{"formula": "amorphous SiO2 (low density)", "case": "one N2 molecule", "xc": "rev-vdW-DF2 on r2SCAN+rVV10 geometries", "remark": "not checked against measurements; the glass is a bond-switching model; in some cells one of the path's saddles is unconfirmed, so the barrier may be too low, or the top is approximate, as no saddle converged, or what the saddle joins is unconfirmed, or the barrier is only a lower bound for its path", "median percolation barrier for permeation through 5 glass cells, each measured from the free gas [eV]": -0.01, "median of E_TS − E_min for diffusion over 5 cells (TS: highest point of the easiest path through the glass, min: lowest-energy site) [eV]": 0.25}
{"formula": "organosilicate glass (SiCOH) with two methyl groups to three Si (modelled as Si27C18O45H54)", "case": "one HF molecule, at one cell's bottleneck, centred 2.43 Å from the nearest atom of the undisturbed glass, closest contact H to H 2.20 Å", "xc": "r2SCAN on r2SCAN+rVV10 geometries", "remark": "not checked against measurements; the glass is a bond-switching model; a lower path may be missing", "permeation barrier (highest point on the lowest-barrier path through the glass, relative to the free gas) [eV]": -0.12, "bottleneck energy of the easiest diffusion path through the glass, relative to the most stable site [eV]": 0.35}
{"formula": "hydrogenated amorphous silicon carbide (a-SiC:H, 42 at.% H, Si40C44H60 cell)", "case": "one H2O molecule, at the limiting aperture of a single model cell, centered 1.56 Å from the closest atom of the undeformed glass, with a nearest contact of 1.37 Å from diffusant H to network H", "xc": "r2SCAN on r2SCAN+rVV10 geometries", "remark": "not checked against measurements; the glass is a bond-switching model", "permeation barrier (highest point on the lowest-barrier path through the glass, relative to the free gas) [eV]": 1.43, "bottleneck energy of the easiest diffusion path through the glass, relative to the most stable site [eV]": 1.51}
{"formula": "BPSG dielectric containing three boron and two phosphorus atoms per 14 silicon atoms (represented by Si28B6P4O75)", "case": "one CO molecule", "xc": "PBE0-D3(BJ) on r2SCAN+rVV10 geometries", "remark": "not checked against measurements; the glass is a bond-switching model; in some cells what the saddle joins is unconfirmed, or the top is approximate, as no saddle converged", "median percolation barrier for permeation through 5 glass cells, each measured from the free gas [eV]": 0.80, "median of E_TS − E_min for diffusion over 5 cells (TS: highest point of the easiest path through the glass, min: lowest-energy site) [eV]": 1.03}
{"formula": "hydrogenated amorphous silicon carbonitride (SiCN:H) with 39% H (modelled as Si36N22C28H54)", "case": "one H2O molecule, at one cell's bottleneck, in a ring of 13 Si, 10 C and 3 N atoms, centred 1.92 Å from the nearest atom of the undisturbed glass, closest contact H to H 1.95 Å", "xc": "rev-vdW-DF2 on r2SCAN+rVV10 geometries", "remark": "not checked against measurements; the glass is a bond-switching model; for the intact gas, which may also react with the glass", "permeation barrier (highest point on the lowest-barrier path through the glass, relative to the free gas) [eV]": 0.28, "bottleneck energy of the easiest diffusion path through the glass, relative to the most stable site [eV]": 0.82}
{"formula": "Si4O5N2 glass", "case": "one Ar atom, diffusion bottleneck of a single cell, in an Si8N4O4 ring, centered 1.83 Å from the closest atom of the guest-free glass, closest contact d(Ar–O) = 2.45 Å", "xc": "PBE0-D3(BJ) on r2SCAN+rVV10 geometries", "remark": "not checked against measurements; a learned potential made the glass", "permeation barrier (highest point on the lowest-barrier path through the glass, relative to the free gas) [eV]": 2.95, "bottleneck energy of the easiest diffusion path through the glass, relative to the most stable site [eV]": 2.91}